compound  symmetry  case  functional  remark  formation energy E_f [eV]
Pb5Sn3SSe7  Pm  neutral native Sn interstitial (Sn(i)), 32-atom simulation cell, with respect to the elemental phases  PBEsol  -  2.47
TaSi2C3  Cm  neutral missing Si atom (VSi) (site 4 of 4), 36-atom simulation cell, with respect to the elemental phases  HSE06  doubtful: it includes the strain energy of another functional's geometry  2.74
Ni3AuInBi  P3m1  neutral missing Ni atom (VNi) (next to 3 Au, 3 Bi, 2 In and 6 Ni), 36-atom simulation cell, with respect to the elemental phases  r2SCAN  -  -0.83
Ag2Zn3Al2  C2/m  neutral Zn-on-Ag antisite defect (ZnAg), 28-atom simulation cell, with respect to the elemental phases  SOGGA  doubtful: it includes the strain energy of another functional's geometry  0.21
Ba2P7Br  P21/m  neutral native P interstitial (P(i)), 40-atom simulation cell, with respect to the elemental phases  vdW-DF2  doubtful: it includes the strain energy of another functional's geometry  2.49
SrAlSiN3  P21  neutral Si vacancy, 48-atom cell, from the pure elements  PET-OMat-S (machine-learned potential)  -  10.28
ordered Ga0.5Al0.5Sb  C222  neutral Ga-on-Al antisite defect (GaAl) (site 1 of 2), 24-atom simulation cell, with respect to the elemental phases  PBEsol  -  0.00
W3MoSe7Te  Pm  neutral Te-on-Se antisite (site 6 of 7), 24-atom cell, from the pure elements  optB88-vdW  doubtful: it includes the strain energy of another functional's geometry  0.96